Computed values

Task: estimate the DFT (PBEsol) result for Au solute at the Σ13 (510)/[001] symmetrical tilt grain boundary of bcc Mo (one solute atom per 0.76 nm²) (remark: the same calculation in r2SCAN missed its lab check).
Answer: minimum segregation energy over all sites, relative to a substitutional site in bulk Mo (negative if bound) -1.27 eV

Q: What does r2SCAN meta-GGA give for arsenic segregated at the Mo(001)∥TiN(001) coincidence interface (substituting for Mo 1.6 Å from the interface plane, one solute atom per 0.79 nm², matched at 8:9 surface cells, rotated by 45°, TiN strained by -0.7% and -0.7%) (remark: not checked against measurements; an idealized interface, with no sites tried inside the TiN)?
A: The energy of the segregated solute minus that of the solute on a substitutional site in bulk Mo is -1.81 eV.